Calculations on an Sn atom dissolved interstitially in amorphous Ta3N5 (charge +3, mean over cells' lowest sites) with r2SCAN meta-GGA (remark: a learned potential made the glass; charge or spin leaves the guest in some cells) yield an electrons lost by Sn according to Bader charge analysis of 2.01 e and a total magnetic moment of 1 μ_B.
With r2SCAN meta-GGA, we obtain for vacancy-mediated migration of Sn in NbN [P-6m2] (on Nb's site, paired with a vacancy of Nb) a tin Bader net charge in the minimum-energy state of 1.24 e, a local magnetic moment on Sn in the most stable configuration of 0 μ_B, a ground-state relaxation volume of 0.5 Å^3 and a shortest Sn-N distance in the lowest-energy state of 2.21 Å.
With r2SCAN on r2SCAN+rVV10 geometries, we obtain for a Sn atom (bonded to 4 N) of intact adsorbed Sn(NMe2)4 on bare TiN (100) substrate (coverage 0.86 per nm²) (remark: at best metastable, as a reacted form is lower) a Bader charge on Sn in the ground state of 2.06 e, a Q_Bader of Sn (final state, incl. core-hole charge) of 2.03 e and a Bader electron gain ΔN of the adsorbate in response to core ionization (overestimates the transferred charge) of 1.06.
With r2SCAN on r2SCAN+rVV10 geometries, we obtain for a Sn atom (in C6H18N3Sn; bonded to 3 N, and to Ni of the surface) of reacted Sn(NMe2)4 (split into C6H18N3Sn (on Ni and Si) and C2H6N (on Si)) on clean NiSi(010) surface (indexed in Pnma with b as the shortest axis) (coverage 0.44 per nm²) (remark: the thin slab distorts; the surface is metastable, as it has a lower form; other products may be lower) a Bader charge on Sn in the ground state of 1.33 e, a Q_Bader of Sn (final state, incl. core-hole charge) of 1.43 e and a Bader electron gain ΔN of the adsorbate in response to core ionization (overestimates the transferred charge) of 0.73.
With r2SCAN meta-GGA, we obtain for an extra Sn atom in organosilicate glass (SiCOH) with one methyl group to each Si (charge +2, mean over cells' lowest sites) (remark: the glass is a bond-switching model) an electrons lost by Sn according to Bader charge analysis of 1.52 e and a total magnetic moment of 0.0 μ_B.
With r2SCAN meta-GGA, we obtain for interstitial Sn (Sn_i) diffusion in IrSi [Pnma] (axes b < a < c) a Q_B(Sn, TS) from Bader charge analysis of 0.88 e, a Sn magnetic moment at the saddle point of 0 μ_B, a defect relaxation volume in the saddle-point configuration of 24.9 Å^3, a d_min(Sn-Ir) at the TS of 2.49 Å and a d_min(Sn-Si) at the TS of 2.61 Å.